Computed values

## Nb2WVC4 (P3m1)
r²SCAN results
volume: 10.7 Å³ per atom

## ZrAgGa2 (P4/mmm)
PBEsol results
incompressibility: 118 GPa

## SrCaPt2Ga (Imm2), (010) biaxial strain, ε = -1%
r²SCAN results
remark: without LO-TO splitting
highest Γ-point phonon frequency: 219 cm⁻¹

## MgLaAg2Zn2 (P-3m1)
r²SCAN results
remark: without LO-TO splitting
highest Γ-point phonon frequency: 207 cm⁻¹

## MgSrZn2O4 (I-42m)
SevenNet-l3i5 (machine-learned potential) results
incompressibility: 82 GPa

## Ti4Fe (I4/m), (001) biaxial strain, ε = -0.8%
r²SCAN results
volume: 15.2 Å³ per atom

## C3Si7 (I-4m2)
LDA results
calculated E_gap: 0.00 eV

## PdAuIn2 (P-3m1), (0001) biaxial strain, ε = -3%
HSE06 results
volume: 21.1 Å³ per atom

## TaNb2S6H3 (Cm)
HSE06+D3(BJ) results
remark: doubtful
average electron effective mass: 0.90 m0

## PbFCl-type SrFI, with the lattice vectors of BaFI
PBEsol results
frequency of the lowest Γ-point optical mode (negative values denote imaginary frequencies): 51.60 cm⁻¹
⟨ε_∞⟩: 3.601
polarization-averaged long-wavelength refractive index: 1.898
extraordinary minus ordinary refractive index: -0.029

## Ba2MgCl6 (P-62m)
PBEsol results
incompressibility: 42 GPa

## MgTaRh2 (P4/mmm)
TPSS results
volume: 15.6 Å³ per atom

## CaOsRuO6 (P312), with the lattice vectors of SrOsRuO6
GW (G₀W₀@r²SCAN) results
calculated E_gap: 0.41 eV

## Ag2GaAlO4 (I-4)
SevenNet-0 (machine-learned potential) results
enthalpy of formation: -1.55 eV/atom

## FeCo4Pd (P2/m)
PBEsol results
frequency of the lowest Γ-point optical mode (negative values denote imaginary frequencies): 109.4 cm⁻¹

## Mg4Zn2S3Se3 (P3m1), with the lattice vectors of Cd4Zn2S3Se3
HSE06 results
calculated E_gap: 2.92 eV

## HgNi (Pm-3m)
LDA results
remark: without LO-TO splitting
highest Γ-point phonon frequency: 192 cm⁻¹

## LiCrSe2 (R3m)
mTASK results
net magnetization: 0.75 Bohr magnetons per atom

## ZrSi2 (zirconium disilicide) (P6_422), with the lattice vectors of TaSi2
r²SCAN results
mean nearest-neighbour (NN) spacing: 2.564 Å
average Zr-site bond length (10 nearest neighbors): 2.699 Å

## Ca10CuAg (I4/mmm)
PET-OMAD-S (machine-learned potential) results
volume: 34.3 Å³ per atom

## Rh2AgZn3 (P4/mmm)
r²SCAN results
average DOS within approximately ±0.2 eV of the Fermi level: 0.230 states/eV per atom
Drude plasma energy ħω_p averaged over directions: 5.336 eV
Drude plasma frequency for light polarized in the basal plane: 5.657 eV
bare c-axis plasma frequency ω_p,c: 4.626 eV
⟨ρλ⟩ (orientational average): 14.40 10⁻¹⁶ Ω m²
ρλ figure of merit for basal-plane transport: 12.37 10⁻¹⁶ Ω m²

## Ca4Zn (I4/m), with the lattice vectors of Sr4Zn
PBEsol results
frequency of the lowest Γ-point optical mode (negative values denote imaginary frequencies): 62.96 cm⁻¹

## Sn4SSe2Te (R3m)
SOGGA11 results
volume: 26.1 Å³ per atom

## PdAg7 (Fm-3m)
MACE-MPA-0 (machine-learned potential) results
frequency of the lowest Γ-point optical mode (negative values denote imaginary frequencies): 66.61 cm⁻¹